Calculated properties

amorphous-phase Al2O3, θ(F) = 7.2 nm⁻², ligand transfer F* + AlCl2(CH3) → Cl* + AlFCl(CH3), which hands Cl to a top Al atom (originally bonded to 2 O and 2 F), 1.11 nm² cell by RPBE//r2SCAN+rVV10 (remark: r2SCAN+rVV10 missed its lab check on barriers; a higher saddle may lie on the way; one patch of a glass that a learned potential made; the surface is metastable, as it has a lower form) → activation barrier relative to the adsorbed state 0.66 eV, transition-state energy vs. reactants at infinite separation -0.21 eV, Ea,rev (from the adsorbed products) 0.22 eV, overall barrier including desorption (largest rise from any state to a later one) 0.93 eV
monoclinic HfO2(-111) fluorinated to 18.3 F atoms/nm², C atom (bonded to 3 H, and to Hf of the surface) of intact adsorbed InMe3, coverage 0.76 per nm² by PBEsol ΔSCF on r2SCAN+rVV10 geometries (remark: not checked against measurements; the surface is metastable, as it has a lower form; partly dissociated, with a bond stretched by over 18%; at best metastable, as a reacted form is lower; a bond of the surface opens) → C 1s BE shift relative to C coordinated to 3 H and one In in trimethylindium (TMI) vapor 0.48 eV
amorphous 1:1:2 indium-gallium-zinc oxide, O atom (bonded to 1 In and 2 Ga; 2.74 Å from the defect) at an O vacancy holding one H (charge +1; as H on metal; the missing O was bonded to 1 In, 1 Ga and 2 Zn; nearest metals Ga at 1.8 Å, Zn at 2.2 Å, In at 2.5 Å, Zn at 2.9 Å and Ga at 3.2 Å) by r²SCAN (remark: not checked against measurements; a learned potential made the glass; without the cell's charged background, about 0.2 eV higher per unit of positive charge; with the core hole its sign may differ) → initial-state O 1s core-level binding energy shift relative to the O average in the defect-free film 0.28 eV, initial-state O 1s core-level binding energy shift relative to the same atom in the defect-free structure 0.05 eV
beta-Ga2O3 (space group C2/m), Fe on Ga's site next to Ge on Ga's site, charge +1, spin 5/2, on the Ga site with 4 O at a mean 1.84 Å and the Ga site with 6 O at a mean 2.00 Å, about C1 symmetry, nucleus: Fe with 6 O at 1.93 to 2.22 Å, part of the defect and with the most spin by DD-PBE0 on HSE06 geometries → Voronoi spin population of the atom 4.320 electrons
amorphous 3:1:1 indium-gallium-zinc oxide, O atom (bonded to 2 In and 1 Ga; 3.11 Å from the defect) at an O vacancy with one H 3.6 Å away (charge -1; as H on metal; the missing O was bonded to 3 In; the metals nearest to the vacant site are Ga at 1.7 Å, In at 1.7 Å, In at 2.3 Å, In at 3.1 Å and In at 3.1 Å) by LAK on r2SCAN geometries (remark: such values missed their lab check; a learned potential made the glass; it may ionize in a larger cell; metals trap two of the electrons, and in HSE06 such forms are almost never as stable as charge +1) → ¹⁷O quadrupole coupling C_Q (eQV_zz/h) 4.54 MHz
zinc-blende GaAs, defect pair of copper at the gallium position and hydrogen in an interstitial position (Cu_{Ga}–H_{i}), charge -1, atom: As with 1 Cu at 2.32 Å and 3 Ga at 2.42 Å, 2.3 Å from the defect by r2SCAN ΔSCF (remark: such values missed their lab check; one k-point can split like atoms by about 0.3 eV) → As 3d core-level shift (CLS) referenced to the ideal bulk crystal -0.66 eV, As 3d initial-state CLS vs. defect-free bulk -0.68 eV, final-state contribution to the As 3d core-level shift relative to the perfect crystal 0.02 eV
amorphous GaZnO_x (Ga/Zn = 5/1), Ga atom (bonded to 4 O at 1.83 to 1.86 Å) (the higher in coupling of 2 such), defect-free, quenched sample 6 by HSE06 on r2SCAN geometries (remark: such values missed their lab check; a learned potential made the glass) → quadrupole interaction constant C_Q of the ⁷¹Ga nucleus 11.8 MHz
TaN (space group P-6m2), Ge migration by the interstitial mechanism by r²SCAN → QTAIM (Bader) net atomic charge of Ge at the saddle point -0.13 e, magnetic moment of Ge at the transition state 0 μB, relaxation volume ΔV_rel at the transition state 21.1 Å3, nearest germanium-nitrogen distance at the transition state 1.73 Å, nearest germanium-tantalum distance at the transition state 2.22 Å